- ZrAl3 in I4/mmm, (100) slab, D023 structure, 16.0 Å slab, relaxed in the 1×1 cell, cut between atomic planes 2.00 Å apart, with Zr and Al outermost on both sides, for the outermost Al atom: DFT-r2SCAN atomic displacement along the outward surface normal from the bulk-truncated position 0.15 Å, in-plane shift Δr∥ from the bulk lattice site 0.00 Å, Bader charge -0.11 e, nearest-neighbour Al-Al distance 2.911 Å